Computed values

Compound, Symmetry, Case, Method, Result
CdZn₂O₃, "Cm, #8", "+2% strain along [010], no Poisson relaxation", PBEsol, mean distance to the nearest neighbour 2.010 Å; shortest distance from Zn to its first shell of neighbours 1.942 Å; longest distance from Zn to its first shell of neighbours 2.052 Å
cubic CsMnF₃, -, at the lattice parameters of CsCdF₃, PBEsol, mean distance to the nearest neighbour 2.413 Å; mean distance from the Mn site to its 6 nearest neighbours 2.229 Å
CrTaO₄, "Cmmm, #65", at the lattice parameters of CrVO₄, PBE, mean distance to the nearest neighbour 1.904 Å; mean distance from the Ta site to its 6 nearest neighbours 1.949 Å
ordered In₀.₅Ga₀.₅Bi, "P-4m2, #115", at the lattice parameters of InGaSb₂, PBEsol, mean distance to the nearest neighbour 2.707 Å; mean distance from the Bi site to its 4 nearest neighbours 2.739 Å
Sr₂NbTiO₆, "P4/mmm, #123", shear strain of +1.5% between the [110] and [001] directions, PBE, mean distance to the nearest neighbour 2.145 Å; shortest distance from Sr to its first shell of neighbours 2.732 Å; longest distance from Sr to its first shell of neighbours 2.941 Å
ZrCoH₃, "Cmcm, #63", shear strain of +2.25% between the [001] and [010] directions, PBE, mean distance to the nearest neighbour 1.746 Å; shortest distance from Co to its first shell of neighbours 1.607 Å; longest distance from Co to its first shell of neighbours 1.766 Å
Ge3Si3N8, R3, +4.5% shear strain between [0001] and [11-20], PBEsol, mean distance to the nearest neighbour 1.765 Å; shortest distance from Si to its first shell of neighbours 1.726 Å; longest distance from Si to its first shell of neighbours 1.790 Å
CuPt-ordered InP₀.₅As₀.₅, "R3m, #160", "+3% equibiaxial strain in (0001), other strain components zero", PBE, mean distance to the nearest neighbour 2.645 Å; shortest distance from P to its first shell of neighbours 2.606 Å; longest distance from P to its first shell of neighbours 2.669 Å
Ba₂YCu₃O₈, "P4/mmm, #123", "-3% equibiaxial strain in (001), other strain components zero", r2SCAN, mean distance to the nearest neighbour 2.050 Å; shortest distance from O to its first shell of neighbours 1.882 Å; longest distance from O to its first shell of neighbours 2.011 Å
MoP2, Cmc21, +4.5% shear strain between [100] and [010], r2SCAN, mean distance to the nearest neighbour 2.252 Å; shortest distance from Mo to its first shell of neighbours 2.449 Å; longest distance from Mo to its first shell of neighbours 2.523 Å
α-HgI₂, "P4₂/nmc, #137", "+2.4% equibiaxial strain in (001), other strain components zero", PBE+D3(BJ), mean distance to the nearest neighbour 2.852 Å; shortest distance from I to its first shell of neighbours 2.852 Å; longest distance from I to its first shell of neighbours 2.852 Å
MoReS₂Se₂, "P-6m2, #187", "+1% strain along [1-100], no Poisson relaxation", PBE+D3(BJ), mean distance to the nearest neighbour 2.469 Å; shortest distance from Mo to its first shell of neighbours 2.405 Å; longest distance from Mo to its first shell of neighbours 2.411 Å
CdCl₂, -, two-dimensional structure, PBEsol, mean distance to the nearest neighbour 2.624 Å; height between the outermost atoms 2.863 Å; lattice constant a 3.810 Å; mean distance from the Cd site to its 6 nearest neighbours 2.624 Å
ScTiCu₂, "P4/mmm, #123", "-3.6% equibiaxial strain in (001), other strain components zero", PBEsol, mean distance to the nearest neighbour 2.603 Å; shortest distance from Cu to its first shell of neighbours 2.558 Å; longest distance from Cu to its first shell of neighbours 3.006 Å
Hg6SeS2Te3, P31m, "-2.25% biaxial strain in the (10-10) plane, other dimensions held", PBEsol, mean distance to the nearest neighbour 2.595 Å; shortest distance from Te to its first shell of neighbours 2.731 Å; longest distance from Te to its first shell of neighbours 2.780 Å
Na₂CaSnO₄, "C2/m, #12", "+1.6% equibiaxial strain in (010), other strain components zero", PBEsol, mean distance to the nearest neighbour 2.207 Å; shortest distance from O to its first shell of neighbours 2.077 Å; longest distance from O to its first shell of neighbours 2.724 Å
RhCo₂, "P-6m2, #187", "+2% strain along [0001], no Poisson relaxation", PBE, mean distance to the nearest neighbour 2.541 Å; shortest distance from Rh to its first shell of neighbours 2.614 Å; longest distance from Rh to its first shell of neighbours 2.658 Å
HfSnS₂Se₂, -, "two-dimensional structure, strained +0.8% along both in-plane axes", PBEsol, mean distance to the nearest neighbour 2.603 Å; height between the outermost atoms 3.200 Å; shortest distance from Hf to its first shell of neighbours 2.542 Å; longest distance from Hf to its first shell of neighbours 2.719 Å
ScZrRu3Ni3, P-4m2, "+1.6% uniaxial strain along [110], other dimensions held", PBEsol, mean distance to the nearest neighbour 2.661 Å; shortest distance from Zr to its first shell of neighbours 2.699 Å; longest distance from Zr to its first shell of neighbours 2.760 Å
Mg₃Cd₃S₅Se, "P3m1, #156", shear strain of +4.5% between the [1-100] and [11-20] directions, PBE, mean distance to the nearest neighbour 2.513 Å; shortest distance from Mg to its first shell of neighbours 2.461 Å; longest distance from Mg to its first shell of neighbours 2.598 Å
TiSn₂SiO₈, "P-1, #2", at the lattice parameters of TiSn₂GeO₈, PBEsol, mean distance to the nearest neighbour 1.899 Å; mean distance from the Si site to its 6 nearest neighbours 1.853 Å
In₆AlGaS₈, "Amm2, #38", "+2.4% equibiaxial strain in (010), other strain components zero", r2SCAN, mean distance to the nearest neighbour 2.481 Å; shortest distance from Ga to its first shell of neighbours 2.290 Å; longest distance from Ga to its first shell of neighbours 2.310 Å
Nb₂Mo₂SSe₇, "P3m1, #156", "+1.6% strain along [1-100], no Poisson relaxation", PBE+D3(BJ), mean distance to the nearest neighbour 2.540 Å; shortest distance from Se to its first shell of neighbours 2.538 Å; longest distance from Se to its first shell of neighbours 2.604 Å
NiAl₃, "R-3m, #166", "+1.5% strain along [0001], no Poisson relaxation", PBE, mean distance to the nearest neighbour 2.573 Å; shortest distance from Al to its first shell of neighbours 2.483 Å; longest distance from Al to its first shell of neighbours 2.863 Å